formula, space group, functional, theoretical band gap [eV]
La₃Rh₂CuIn₃, #189, DFT (r2SCAN), 0.0
CH₅N₇O₃, #15, hybrid DFT (HSE06), 5.1